Within DFT (PBEsol), IrPdPtAgO6 (R3) is found to have a density of states within about 0.4 eV of the Fermi energy of 0.625 states/eV per atom, a GH of 26.31 GPa, a Young's modulus E in the Hill approximation of 75.28 GPa, an elastic stiffness c11 of 253.9 GPa, an elastic stiffness c12 of 192.0 GPa and an elastic stiffness c13 of 155.5 GPa.

Within rev-vdW-DF2, neutral V_Hf (8-fold site) in rhombohedral Hf3Rh4In (R-3m, No. 166) (simulation box of 32 atoms) is found to have a density of states within about 0.4 eV of the Fermi energy of 0.697 states/eV per atom.

Y_Hf in tetragonal HfCrPt6 (P4/mmm, No. 123) (1 in every 4 substituted) was studied in DFT (PBEsol), where its density of states within about 0.4 eV of the Fermi energy equals 0.887 states/eV per atom, its spin polarisation near the Fermi level equals 52.02 %, its cell spin magnetic moment equals 10.9 μ_B and its largest atomic spin magnetic moment equals 2.925 μ_B.

In substituting for Mg in MgAg2TeSe4 (Imma) (1 in 4) was studied in OFR2, where its density of states within about 0.4 eV of the Fermi energy equals 0.205 states/eV per atom.

Within r2SCAN meta-GGA, Pb substituting for Mo in Mo3Ni (Pm-3n) (1 in 24) is found to have a density of states within about 0.4 eV of the Fermi energy of 0.987 states/eV per atom.

Within DFT (PBEsol), rhombohedral Ba2Pd3In (R-3m, No. 166) is found to have a density of states within about 0.4 eV of the Fermi energy of 0.572 states/eV per atom.

indium monoantimonide-IV (Cmcm, No. 63) was studied in DFT (PBEsol), where its density of states within about 0.4 eV of the Fermi energy equals 0.380 states/eV per atom.

Within r²SCAN+SOC, neutral V_Pd (site 2 of 4) in tetragonal MgHf2Pd9 (P4/mmm, No. 123) (simulation box of 24 atoms) is found to have a density of states within about 0.4 eV of the Fermi energy of 0.430 states/eV per atom.

Within rev-vdW-DF2, Cd substituting for Ag in AgInSn2 (P4/mmm) (1 in 9) (remark: doubtful) is found to have a density of states within about 0.4 eV of the Fermi energy of 0.381 states/eV per atom.

Ti_Nb (site 1 of 2) in monoclinic Hf2Nb3C5 (C2/m, No. 12) (1 in every 9 substituted) was studied in DFT (PBEsol), where its density of states within about 0.4 eV of the Fermi energy equals 0.291 states/eV per atom.

Neutral V_C (site 2 of 2) in orthorhombic Si2CGe (Cmm2, No. 35) (simulation box of 32 atoms) was studied in r2SCAN meta-GGA, where its density of states within about 0.4 eV of the Fermi energy equals 0.085 states/eV per atom.

SrHfPt (P4/nmm) was studied in r2SCAN meta-GGA, where its density of states within about 0.4 eV of the Fermi energy equals 0.870 states/eV per atom.